formula; symmetry; system; functional; remark; result; measured
Be4Se3O; P-43m; +2% uniaxial strain along [110]; r²SCAN; -; V/N 14.3 Å3/atom; -
Cu3PS4; I-42m; -; HSE06; -; calculated band gap 2.12 eV; -
MgZrPdAg; F-43m; -; GGA-PBEsol; -; K0 119 GPa; -
Ga5AlPAs5; P3m1; -; r²SCAN; -; E_f -0.48 eV atom⁻¹; -
Pb3CdSnS5; R3m; under uniaxial strain of +1% in the [0001] direction; MS-B86bl; -; calculated band gap 0.47 eV; -
beta-Y2Si2O7; -; -; r²SCAN; -; mean Y-site bond distance (CN = 6) 2.272 Å; -
TaNb6In; Pm-3; -; LDA; -; DOS near EF (about ±0.2 eV) 0.960 states/eV per atom; -
Ba3ZnO4; R-3c; -; GGA-PBEsol; -; E_f -2.35 eV atom⁻¹; -
ordered Cs0.5K0.5InPb; P4mm; -; HISS; -; min. optical phonon freq. at Γ (imag. as negative) 13.53 cm-1; -
TiGe3O8; P2/m; -; GGA-PBEsol; without LO-TO splitting; highest optical phonon frequency at Γ 809 cm-1; -
IrCuZn4Si2; P-6m2; -; r²SCAN; -; E_f -0.14 eV atom⁻¹; -
LiInS2; P-4m2; -; LDA; -; calculated band gap 1.80 eV; LiInS2 (orthorhombic, Pna21): band gap = 3.57 eV (direct)
HfTaInAl; P4mm; -; HSEsol; without LO-TO splitting; highest optical phonon frequency at Γ 331 cm-1; -
TiTeSe2S2; P-1; +1.2% (100) biaxial strain; optPBE-vdW; -; calculated band gap 0.22 eV; -
Li10N3Br; P-6m2; +2% biaxial strain in the (0001) plane; HSE06; -; strain along the (0001) plane normal -0.231 %; -
Ra2AuInO4; P4/mmm; -; PET-MAD-S 1.6 (machine-learned potential); -; min. optical phonon freq. at Γ (imag. as negative) 50.13 cm-1; -
W3In; Pm-3n; -; r²SCAN; -; "volumetric mass density 16.63 g/cm3; mean nearest-neighbour (NN) spacing 2.628 Å; lattice parameter a 5.105 Å; mean W-site bond distance (CN = 14) 2.967 Å"; -
RbLaSSe; R3m; -; GGA-PBEsol; -; E_f -1.84 eV atom⁻¹; -
Sc2GaN3; Immm; +1.2% (001) biaxial strain; GGA-PBEsol; -; V/N 10.8 Å3/atom; -
Hf2WN3; I4/mmm; -; GGA-PBEsol; -; K0 299 GPa; -
ordered Rb0.5Na0.5Ag2AuS2; C2/m; -; r²SCAN; -; calculated band gap 1.74 eV; -
LaAuSTe; R-3m; -; rVV10; -; "DOS near EF (about ±0.2 eV) 0.029 states/eV per atom; VRH shear modulus G 10.03 GPa; E_VRH 28.06 GPa; stiffness matrix element C11 85.42 GPa; stiffness matrix element C12 60.02 GPa; stiffness matrix element C13 31.58 GPa"; -
K2CdCl2Br2; I4/mmm; using the Rb2CdCl2Br2 cell parameters; GGA-PBEsol; -; "min. optical phonon freq. at Γ (imag. as negative) 26.79 cm-1; average high-frequency dielectric constant 3.017; directionally averaged long-wavelength refractive index 1.737; birefringence (ne − no) 0.001"; -
InAl3Sb4; I-42m; -1% biaxial strain in the (100) plane; GGA-PBEsol; -; V/N 30.1 Å3/atom; -
CuMg2GaS4; I-4; -; GGA-PBEsol; -; K0 71 GPa; -
ordered Ga0.6Al0.4P0.4Sb0.6; R3m; -; r²SCAN; without LO-TO splitting; highest optical phonon frequency at Γ 385 cm-1; -
AuNiIn; F-43m; on the lattice of AuAgIn; LDA+SOC; -; "DOS near EF (about ±0.2 eV) 0.845 states/eV per atom; highest spin magnetic moment among all atomic sites 0.000 Bohr magnetons"; -
MgDy2Co2; Immm; at 1.5 GPa; GGA-PBEsol; -; "lattice parameter a 4.141 Å; cell length b 5.515 Å; cell parameter along the c axis 7.963 Å; volumetric mass density 8.532 g/cm3; mean nearest-neighbour (NN) spacing 2.566 Å; mean Dy-site bond distance (CN = 15) 3.148 Å"; -
Pb2Sb2O4BrCl; Amm2; -0.8% uniaxial strain along [001]; GGA-PBEsol; -; V/N 18.9 Å3/atom; -
Ge2SiN4; Imma; -1.5% (001) biaxial strain; r²SCAN; -; "distance from silicon to the furthest atom in its first coordination sphere 1.902 Å; strain along the (001) plane normal 1.219 %"; -
ordered CuGaSe0.5Te1.5; C2; -3.6% (001) biaxial strain; r²SCAN; -; "strain energy 21.18 meV per atom; average in-plane normal stress (+ tensile, − compressive) -3.743 GPa"; -
MgGa2S2Te2; C2; -; HSE06; -; "calculated minimum direct band gap 2.416 eV; VRH shear modulus G 19.95 GPa; E_VRH 50.38 GPa; ν (Hill average) 0.262; longitudinal wave speed cL in a polycrystal 3.846 km s⁻¹; transverse elastic wave velocity in the polycrystal 2.183 km s⁻¹"; -